Calculated properties

free-standing (101)-oriented film of polar orthorhombic HfO₂ (Pmn21, 6 cation layers thick), indexed on a 3.4 × 5.1 × 3.8 Å cell, with 1 × (OH⁻ added on the positive face and H⁺ added on the negative face) per 26 Å² cell, faces named by its polarization as cut / one-shot HSE06 on r²SCAN+rVV10 orbitals and geometries (remark: not checked against measurements; the film left that phase as it relaxed, and what it became depends on the search; sensitive to the arrangement of H; the k-mesh can miss a band edge) / ionisation energy (polarization's positive face): 7.57 eV / ionisation energy (polarization's negative face): 7.14 eV / electron affinity (polarization's positive face): 2.64 eV / electron affinity (polarization's negative face): 2.21 eV / calculated band gap (counting any surface states): 4.93 eV
freestanding (010)-oriented Hf₀.₅Zr₀.₅O₂ thin film 6 cation layers thick, cut from the ferroelectric orthorhombic Pca2_1 phase, polar axis c, Hf and Zr in alternate planes, 2×1 cell, bare / HSE06 on r²SCAN+rVV10 geometries (remark: not checked against measurements; the k-mesh can miss a band edge) / ionisation energy (mean of both faces): 8.84 eV / electron affinity (mean of both faces): 3.56 eV / calculated band gap (counting any surface states): 5.28 eV
vacuum-separated ZrO₂ (100) slab containing 6 cation planes and constructed from the nonpolar orthorhombic structure (space group Pbcn), indexed on a 5.0 × 5.6 × 5.2 Å cell, with 1 H2O taken up on each face per 29 Å² cell / HSE06 on r²SCAN+rVV10 geometries (remark: this method missed its lab check; the Pbcn crystal isn't quite a minimum; sensitive to the arrangement of H; the k-mesh can miss a band edge) / ionisation energy (from the bulk band edge, mean of both faces): 8.06 eV